First-principles data

gas-phase reaction TaF3Cl2 → TaF2Cl2 + F by PBE0-D3(BJ) → Ta-F bond distance to the departing ligand in the reactant complex 1.872 angstrom, overall Wiberg-Mayer bond order between the leaving ligand and the rest of the complex 0.81, k_rel (relaxed force constant) of the bond undergoing dissociation 445 N/m, q_Bader(leaving ligand) in the reactant -0.67 e, vertical bond dissociation energy, electronic energy only 625 kJ/mol
P21/c ZrO2 with 12.5% of the cations replaced by La and 12.5% by Nb, relaxed lattice parameters and positions (zero stress), one Zr24La4Nb4O64 SQS, no configurational averaging by r2SCAN+rVV10 → Q_Bader(La), mean 2.13 e, Q_Bader(Zr), mean 2.68 e, Q_Bader(Nb), mean 2.86 e, Q_Bader(O), mean -1.32 e
HfO2, polar orthorhombic Pca21 structure, O sublattice 6.25% vacant with no charge compensation, Hf32O60 cell at zero stress, coherent polarization reversal in which polar layers become spacers and vice versa by r2SCAN+rVV10 (remark: not checked against measurements) → transition-state energy for polarization switching, relative to the initial polar state 74.5 meV per formula unit, energy difference between the reversed and initial states at fixed dopant positions 25.0 meV per formula unit, P_s = ΔP/2 along the c axis 54.5 μC/cm²
gas-phase dissociative electron attachment e⁻ + FeCp2 → FeCp⁻ + Cp by B2GP-PLYP-D3(BJ)//ωB97X-D3(BJ) (remark: not checked against measurements) → 0 K thermochemical threshold energy 4.10 eV
amorphous SiO2 with 4.1 OH per 100 Å² of surface, CF3C2H4SH adsorbed, lateral cell area: 1.45 nm² by r2SCAN+rVV10 (remark: one patch of a glass that a learned potential made; the slab has a lower form) → minimum interatomic distance between S of the adsorbed molecule and H of the substrate surface 2.38 angstrom, minimum interatomic distance between F of the adsorbed molecule and H of the substrate surface 2.13 angstrom, net Bader charge of the adsorbed molecule 0.02 e
β-Si3N4, Si vacancy defect, total spin moment of 0 μB in the -2 charge state and 1 μB in the -3 charge state by DD-r2SCAN → (−2/−3) charge transition level above the VBM 3.24 eV, (−2/−3) charge transition level below the CBM 3.71 eV
Pca2_1 HfO2 (100) slab in vacuum (6 cation layers), polar axis along c, under +3% biaxial strain, clean surfaces by HSE06 on r2SCAN+rVV10 geometries (remark: not checked against measurements) → relative energy of the identically strained bulk counterpart (unstrained monoclinic P21/c bulk taken as zero) 154.8 meV per cation
cubic PtAl2 (Fm-3m, no. 225), V_Pt–N complex by r2SCAN+rVV10 on rescaled r2SCAN geometries (remark: not checked against measurements; a lower, broken-up form of the interstitial isn't counted) → log₁₀ c_v for 50% N trapping at 100 °C (c_v in vacancies per host atom) -37.6, log₁₀ c_v for 50% N trapping at 400 °C (c_v in vacancies per host atom) -21.1, log₁₀ c_v for 50% N trapping at 800 °C (c_v in vacancies per host atom) -13.5
cubic InAs (F-43m, no. 216), Zn replacing In at the coherent twin interface with (111) twin plane, rotation-type twin, total supercell charge -1 by r²SCAN → Q_Bader(Zn), site nearest the fault plane 0.62 e, distance between zinc and its closest atom, for Zn on the site nearest the fault plane 2.489 angstrom, zinc Bader net charge away from the fault (bulk-like site) 0.61 e, Zn nearest-neighbour distance far from the fault plane 2.486 angstrom
TiN(001)/a-HfO2/TiN(001) stack with 5.2 extra O atoms per nm², Hf atom (bonded to 7 O at 2.07 to 2.24 Å and 1 N at 2.73 Å; bonded to the added O; 2.6 Å into the amorphous HfO2 from the electrode's outer plane) at interstitial O (1.8 Å into the amorphous HfO2 from the electrode's outer plane) in a stack by LAK ΔSCF on r2SCAN geometries (remark: atoms' shifts narrowly missed their lab check; one small model of the interface; the stack has a lower, rebuilt form; includes a wider rearrangement of the stack; atoms move off their sites; the oxide's binding energies are probably too high) → ΔBE (Hf 4f, Fermi-referenced solid minus vacuum-referenced HfF4 gas) -8.85 eV
amorphous MoO3 with 4.1 OH/nm² (model of the native oxide on Mo), reaction AcOH → OAc* + H* (by O-H scission; AcOH = acetic acid), lateral cell area: 1.46 nm² by r2SCAN+rVV10 (remark: one patch of a glass that a learned potential made) → Bader partial charge on the reacting Mo atom in the transition-state structure 2.78 e, Bader partial charge on the reacting H atom in the transition-state structure 0.65 e
the gas-phase dissociation Al(iPr)Cl2 → AlCl2 + iPr by PBE0-D3(BJ)//ωB97X-D3(BJ) (remark: not checked against measurements) → bond dissociation energy D_0 2.94 eV
formation of Hhfac* and NH2NH* from hfac* and N2H4* on Ir(111), Hhfac: hexafluoroacetylacetone (enol), hfac: hexafluoroacetylacetonate by harmonic transition-state theory on optB88-vdW//rev-vdW-DF2 (remark: the same calculation in rev-vdW-DF2 missed its lab check on barriers) → lg(k_rev/s⁻¹) at 300 °C, site-normalised, unit coverages 11.1
near-interface oxygen vacancy in a-SiO2/a-InGaZnO4, mixed Ga/In coordination (1 Ga, 2 In), 4.2 Å inside a-InGaZnO4 from interface 1 by TASK (remark: one site in one model; the glass itself may hold the carrier; a nearby site is lower; a lower state of another sort isn't counted; not converged with the cell's size; a lower structure may be missing; the same calculation in HSE06 missed its lab check) → E_t − E_v (+2/0), a-InGaZnO4 1.85 eV
(2,4-dimethylpentadienyl)(ethylcyclopentadienyl)ruthenium adsorbed on Si(100)-(2×1), with one OH and one H on each dimer, and every OH on the same side of the row, coverage 0.85 per nm², intact by r2SCAN+rVV10 (remark: not checked against measurements) → E_ads (negative for stable adsorption) -0.92 eV
yttrium ad-atom on a single freestanding sheet of 2H-phase MoSe2 by HSE06 (remark: the same atoms are lower as another defect; not checked against measurements) → formation enthalpy of the neutral defect relative to hcp Y 2.39 eV
Hf0.5Zr0.5O2:Ga (Pca2₁, 6.25% cation-site substitution, 1.56% of O sites vacant for charge balance), stress-free, one SQS (Hf15Zr15Ga2O63), homogeneous switching, polar layers become spacers and spacers become polar by r2SCAN+rVV10 → V/N_cation at the transition state 33.44 Å3, calculated bandgap energy (at the transition state) 4.18 eV
an O vacancy in amorphous In-Ga oxide (In:Ga = 1:2), mean over sites by HSE06 (relaxed in HSE06) + transition-state theory with r2SCAN prefactors (remark: a learned potential made the glass; not checked against measurements; only 15 of 32 sites gave a value; in r2SCAN it would probably ionise first at most sites; a larger cell would probably lower r2SCAN's barrier at most sites) → log10 of the vacancy hop rate (s⁻¹), lowest-barrier hop, charge state 0, 100 °C -8.4, log10 of the vacancy hop rate (s⁻¹), lowest-barrier hop, charge state 0, 250 °C -2.2, log10 of the vacancy hop rate (s⁻¹), lowest-barrier hop, charge state 0, 400 °C 1.3
wurtzite AlN with Ca on 16.7% of the cation sites and Si on 16.7% of the cation sites, (0001) film at -1% biaxial strain, one quasi-random Al32Ca8Si8N48 cell, single domain by LDA (remark: the same calculation in r2SCAN+rVV10 missed its lab check; functionals disagree widely) → clamped-film piezoelectric coefficient d33,f along the film normal 3.68 pm/V
the reaction Mo((CH3)3CN)2(N(CH3)2)* → Mo((CH3)3CN)2* + N(CH3)2* on Mo(110) by harmonic transition-state theory on rev-vdW-DF2 (remark: this method missed its lab check on barriers; a ligand is bound by another atom than usual) → lg(k_rev/s⁻¹) at 300 °C, site-normalised, unit coverages 1.6
the gas-phase dissociative electron attachment e⁻ + Sn(dmamp)2 → Sn(dmamp)⁻ (rearranged) + dmamp, dmamp: 1-dimethylamino-2-methyl-2-propoxo by B2GP-PLYP-D3(BJ)//ωB97X-D3(BJ) (remark: not checked against measurements) → 0 K thermochemical threshold energy 3.86 eV
fluorinated wurtzite ZnO(10-10), with 11.9 F per nm², reaction Zn* + 2 F* + Hacac(g) → Zn vacancy + ZnF(acac)(g) + HF(g) at a top Zn atom (originally bonded to 4 F and 1 O), 1.34 nm² cell by RPBE//r2SCAN+rVV10 (remark: r2SCAN+rVV10 missed its lab check on which materials etch; the surface is metastable, as it has a lower form) → overall reaction energy per atom removed 1.14 eV
a-InGaO (In:Ga = 3:1), O atom (bonded to 3 In; to 4 In without the defect; 3.08 Å from the defect) at an O vacancy (charge 0; the missing O was bonded to 4 In; nearest metals In at 1.9 Å, In at 2.1 Å, In at 2.3 Å, In at 3.0 Å and Ga at 3.2 Å) by r²SCAN (remark: not checked against measurements; a learned potential made the glass; it may ionize in a larger cell; with the core hole its sign may differ) → initial-state O 1s binding energy relative to the average for oxygen in the defect-free film -0.24 eV, ΔE_B(O 1s, initial state) with respect to the same site in the defect-free cell -0.09 eV
aqueous [Au(C2H3N3)(H2O)]⁺, linear, singlet, ligand bound by 1 ring N, protonated at ring N; ligand, in any protonation state: 1,2,4-triazole by B3LYP-D4/C-PCM with no outer waters → highest harmonic vibrational frequency 3774 cm⁻¹
Al2O3 on Si(001), Al atom (bonded to 5 O at 1.78 to 1.97 Å; 1.9 Å into the amorphous Al2O3 from the interface) in a stack by HSE06 (remark: one small model of the interface) → IAO partial charge on Al in the ground state 1.35 e
gas-phase reaction SnH3(OEt) → SnH2 + EtOH by CCSD(T)//PBE0-D3(BJ) (remark: not checked against measurements) → reaction enthalpy change, ΔH_rxn (298 K) 89.9 kJ/mol
hexagonal La2O3 (P-3m1, no. 164), diffusion of O-site F via O vacancies, path: the lowest for long-range travel within one plane, charge +3 by r²SCAN (remark: the pair may not be bound; not checked against measurements) → activation energy for migration 0.67 eV
clean tungsten (110) surface, ordered monolayer of the thiol C11H24S (R-SH → RS* + ½ H2, R = undecyl), areal density 4.04 nm⁻², 2-molecule supercell by rev-vdW-DF2 → number of gauche defects in the tails 0 per cell, average number of bonds to the surface 3 per molecule, mean d(S_mol–W_surf) 2.47 angstrom
gas-phase dissociative electron attachment e⁻ + NMe3 → CH2NMe2⁻ + H, parent molecule: trimethylamine by PBE0-D3(BJ)//ωB97X-D3(BJ) (remark: not checked against measurements) → 0 K thermochemical threshold energy 4.18 eV
orthorhombic ZrAl (Cmcm, no. 63), Zr-on-Al antisite by PBEsol + defect scattering theory (remark: not checked against measurements) → direction-averaged residual resistivity per atomic percent in the dilute limit 40.5 μΩ cm per at.%
H2S adsorbed on the clean α-Al2O3(1-102) surface, coverage 0.82 per nm², reacted: split into SH (on Al) and H (on O), 1 S-H bond opened by ωB97M-V//r2SCAN+rVV10 (remark: not checked against measurements; other products may be lower) → reactive adsorption energy from the gas (negative if exothermic) -1.35 eV
a-GaZnO (Ga:Zn = 1:5), Zn atom (bonded to 3 O and 1 H; to 3 O without the defect; 1.95 Å from the defect) at interstitial H (charge -1; as H on metal; nearest metals Zn at 1.6 Å, Zn at 1.8 Å, Zn at 1.9 Å, Zn at 3.3 Å and Zn at 3.4 Å) by HSE06 on r2SCAN geometries (remark: such values missed their lab check; a learned potential made the glass; usually not the lowest form at this charge) → zinc-67 quadrupolar coupling C_Q 39.1 MHz